## adsorbed layer of N atoms on Si-terminated NbSi$_{2}$(10$\bar{1}$2), 1.53 nm² of surface per periodic cell
r2SCAN+rVV10//rev-vdW-DF2 results
remark: not checked against measurements; the surface itself rearranges
integral formation energy per adsorbate at 2.0 nm⁻², referred to gaseous N$_{2}$: -1.26 eV
integral formation energy per adsorbate at 3.9 nm⁻², referred to gaseous N$_{2}$: -1.16 eV
integral formation energy per adsorbate at 5.9 nm⁻², referred to gaseous N$_{2}$: -1.08 eV
integral formation energy per adsorbate at 11.7 nm⁻², referred to gaseous N$_{2}$: -0.94 eV

## Ir(211) slab with a BH adsorbate layer, 1.09 nm² of surface per periodic cell
r2SCAN+rVV10//rev-vdW-DF2 results
average formation energy per adsorbate at a coverage of 0.9 nm⁻², relative to gas-phase BH$_{3}$ and H$_{2}$: -2.78 eV
average formation energy per adsorbate at a coverage of 5.5 nm⁻², relative to gas-phase BH$_{3}$ and H$_{2}$: -2.53 eV
average formation energy per adsorbate at a coverage of 9.1 nm⁻², relative to gas-phase BH$_{3}$ and H$_{2}$: -2.34 eV
average formation energy per adsorbate at a coverage of 11.0 nm⁻², relative to gas-phase BH$_{3}$ and H$_{2}$: -2.28 eV
average formation energy per adsorbate at a coverage of 16.4 nm⁻², relative to gas-phase BH$_{3}$ and H$_{2}$: -2.10 eV
average formation energy per adsorbate at a coverage of 18.3 nm⁻², relative to gas-phase BH$_{3}$ and H$_{2}$: -1.98 eV

## adsorbed layer of F atoms on Si-terminated NiSi$_{2}$(111), 1.15 nm² of surface per periodic cell
RPBE//rev-vdW-DF2 results
remark: not checked against measurements
integral formation energy per adsorbate at 0.9 nm⁻², referred to gaseous F$_{2}$: -4.03 eV
integral formation energy per adsorbate at 2.6 nm⁻², referred to gaseous F$_{2}$: -4.03 eV
integral formation energy per adsorbate at 5.2 nm⁻², referred to gaseous F$_{2}$: -3.89 eV
integral formation energy per adsorbate at 7.8 nm⁻², referred to gaseous F$_{2}$: -3.80 eV

## layer of Cl adatoms on the (110) surface of NiAl with mixed Al-Ni termination, 0.94 nm² of surface per periodic cell
RPBE//rev-vdW-DF2 results
remark: not checked against measurements
integral formation energy per adsorbate at 1.1 nm⁻², referred to gaseous Cl$_{2}$: -1.48 eV
integral formation energy per adsorbate at 6.4 nm⁻², referred to gaseous Cl$_{2}$: -1.57 eV
integral formation energy per adsorbate at 8.5 nm⁻², referred to gaseous Cl$_{2}$: -1.56 eV
integral formation energy per adsorbate at 9.6 nm⁻², referred to gaseous Cl$_{2}$: -1.43 eV
integral formation energy per adsorbate at 10.7 nm⁻², referred to gaseous Cl$_{2}$: -1.24 eV
integral formation energy per adsorbate at 12.8 nm⁻², referred to gaseous Cl$_{2}$: -0.82 eV

## Si-terminated PtSi(011) bearing a SiCl adlayer (axes b < a < c), 1.58 nm² of surface per periodic cell
RPBE//rev-vdW-DF2 results
remark: not checked against measurements
adsorbate formation energy, averaged over all adsorbates at 0.6/nm², with respect to SiH$_{4}$(g), HCl(g) and H$_{2}$(g): -0.71 eV
adsorbate formation energy, averaged over all adsorbates at 2.5/nm², with respect to SiH$_{4}$(g), HCl(g) and H$_{2}$(g): -0.85 eV
adsorbate formation energy, averaged over all adsorbates at 3.8/nm², with respect to SiH$_{4}$(g), HCl(g) and H$_{2}$(g): -0.77 eV
adsorbate formation energy, averaged over all adsorbates at 6.3/nm², with respect to SiH$_{4}$(g), HCl(g) and H$_{2}$(g): -0.70 eV
adsorbate formation energy, averaged over all adsorbates at 8.2/nm², with respect to SiH$_{4}$(g), HCl(g) and H$_{2}$(g): -0.56 eV
adsorbate formation energy, averaged over all adsorbates at 8.9/nm², with respect to SiH$_{4}$(g), HCl(g) and H$_{2}$(g): -0.49 eV

## ethylcyclopentadienyl adsorbates on molybdenum (110), 1.75 nm² of surface per periodic cell
optB88-vdW//rev-vdW-DF2 results
remark: not checked against measurements
average formation energy per adsorbate at a coverage of 0.6 nm⁻², relative to gas-phase CH$_{4}$ and H$_{2}$: 4.55 eV
average formation energy per adsorbate at a coverage of 1.1 nm⁻², relative to gas-phase CH$_{4}$ and H$_{2}$: 4.54 eV
average formation energy per adsorbate at a coverage of 1.7 nm⁻², relative to gas-phase CH$_{4}$ and H$_{2}$: 4.59 eV
average formation energy per adsorbate at a coverage of 2.3 nm⁻², relative to gas-phase CH$_{4}$ and H$_{2}$: 4.66 eV
average formation energy per adsorbate at a coverage of 2.9 nm⁻², relative to gas-phase CH$_{4}$ and H$_{2}$: 4.82 eV
average formation energy per adsorbate at a coverage of 3.4 nm⁻², relative to gas-phase CH$_{4}$ and H$_{2}$: 5.22 eV

## adsorbed CH$_{2}$CHCH$_{2}$ on the Ni-terminated (100) surface of δ-Ni$_{2}$Si (axis setting b < a < c), 1.05 nm² of surface per periodic cell
r2SCAN+rVV10//rev-vdW-DF2 results
remark: not checked against measurements; the surface itself rearranges; a forced packing, past saturation
average formation energy per adsorbate at a coverage of 8.6 nm⁻², relative to gas-phase CH$_{4}$ and H$_{2}$: 3.98 eV

## adlayer of OH on the Al termination of Al$_{3}$Ti(110), 1.4 nm² of surface per periodic cell
r2SCAN+rVV10//rev-vdW-DF2 results
remark: not checked against measurements
average formation energy per adsorbate at a coverage of 0.7 nm⁻², relative to gas-phase H$_{2}$O and H$_{2}$: -1.36 eV